Calculated properties

When Pt3Si (I4/mcm) is calculated with HSE12s, the electronic density of states near the Fermi level (within about 0.4 eV) is 0.241 states/eV per atom.